Computed values

At the DFT-r2SCAN level, a Co atom occupying a Pd lattice site (site 2 of 2) in tetragonal intermetallic VPd3Au12 (P4/mmm) (1 of 6 replaced) shows a substitution energy E_sub of 0.9 eV.
At the DFT-PBEsol level, P substituting for S in CsCuS (Cmcm) (1 in 12) shows a substitution energy E_sub of 2.3 eV.
According to DFT-HSE06, a Sn atom occupying a Ni lattice site in rhombohedral barium nickel oxide Ba3NiO4 (R-3c) (1 of 4 replaced) (remark: doubtful: it includes the strain energy of another functional's geometry) has a substitution energy E_sub of 0.2 eV.
According to SevenNet-0 (machine-learned potential), an In atom occupying a Sn lattice site in hexagonal intermetallic UPt2Sn (P6_3/mmc) (1 of 8 replaced) has a substitution energy E_sub of -0.6 eV.
At the optB88-vdW level, a Te atom occupying a S lattice site in triclinic ordered PbS0.25Se0.75 (P-1) (1 of 4 replaced) shows a substitution energy E_sub of 0.7 eV.
At the DFT (LDA) level, Pd substituting for Ge in orthorhombic MgGeN2 (Pna21) (1 in 8) (remark: doubtful: it includes the strain energy of another functional's geometry) shows a substitution energy E_sub of 5.6 eV.
At the DFT-PBEsol level, In substituting for Sn in Zr6AuSn (Pm-3) (1 in 4) shows a substitution energy E_sub of 0.6 eV.
At the PET-OMat-S (machine-learned potential) level, a Li atom occupying a Sb lattice site in rhombohedral Sb2Se2Te (R-3m) (1 of 26 replaced) (remark: doubtful: it includes the strain energy of another functional's geometry) shows a substitution energy E_sub of -1.1 eV.
According to BLYP, a Pt atom occupying an In lattice site in Ni3Sn-type Ti3In (1 of 6 replaced) (remark: doubtful: it includes the strain energy of another functional's geometry) has a substitution energy E_sub of -1.2 eV.
At the SevenNet-l3i5 (machine-learned potential) level, Li substituting for Mn in MnFePt3Ni3 (P-4m2) (1 in 4) shows a substitution energy E_sub of -0.7 eV.
At the DFT-r2SCAN level, an Os atom occupying an Ir lattice site in cubic tantalum iridium silicide TaIrSi (F-43m) (1 of 16 replaced) shows a substitution energy E_sub of 1.7 eV.
According to r2SCAN+D3(BJ), a Rh atom occupying a Zr lattice site in 1T-ZrTe2 (1 of 9 replaced) has a substitution energy E_sub of 2.7 eV.
According to BLYP, a La atom occupying a Ta lattice site in C15 TaCo2 (Fd-3m) (1 of 8 replaced) (remark: doubtful: it includes the strain energy of another functional's geometry) has a substitution energy E_sub of 1.9 eV.
According to r2SCAN+rVV10, a Sn atom occupying a Ga lattice site in tetragonal yttrium gallium silicide Y2GaSi2 (P4/mbm) (1 of 6 replaced) has a substitution energy E_sub of 0.2 eV.
At the PET-OMat-S (machine-learned potential) level, an Al atom occupying a Co lattice site in hexagonal intermetallic Zr5CoPb3 (P6_3/mcm) (1 of 4 replaced) shows a substitution energy E_sub of -0.4 eV.
At the MACE-MPA-0 (machine-learned potential) level, an In atom occupying a Ga lattice site (next to 1 N) in trigonal Ga3N2P (P3m1) (1 of 12 replaced) shows a substitution energy E_sub of 1.0 eV.
At the rev-vdW-DF2 level, a K atom occupying a Sr lattice site in rhombohedral intermetallic SrMgPdZn (R3m) (1 of 13 replaced) (remark: doubtful: it includes the strain energy of another functional's geometry) shows a substitution energy E_sub of 1.1 eV.
According to GAM, a Bi atom occupying an As lattice site (site 1 of 2) in orthorhombic La5As4S (Fmmm) (1 of 12 replaced) has a substitution energy E_sub of 1.5 eV.
At the DFT-PBEsol level, Pd substituting for Pt (4-fold site) in Sr2Pt3AgSn4 (P-4m2) (1 in 12) shows a substitution energy E_sub of 0.0 eV.
According to MS0, a Cd atom occupying a Ca lattice site in tetragonal ordered Ba0.5Ca0.5FeO3 (P4/mmm) (1 of 4 replaced) (remark: doubtful: it includes the strain energy of another functional's geometry) has a substitution energy E_sub of 5.3 eV.
According to MACE-MPA-0 (machine-learned potential), As substituting for O in cubic ReO3 (Pm-3m) (1 in 24) has a substitution energy E_sub of 5.2 eV.
According to DFT-PBEsol, Ni substituting for Au in LaAu2Ge2 (I4/mmm) (1 in 10) has a substitution energy E_sub of -0.2 eV.
According to MACE-MPA-0 (machine-learned potential), Sb substituting for Si (site 1 of 2) in CuInSi2O6 (R3) (1 in 8) has a substitution energy E_sub of 4.8 eV.
According to r2SCAN+D3(BJ), a P atom occupying a C lattice site in hexagonal scandium zirconium tin carbide ScZrSnC (P-6m2) (1 of 8 replaced) has a substitution energy E_sub of -0.5 eV.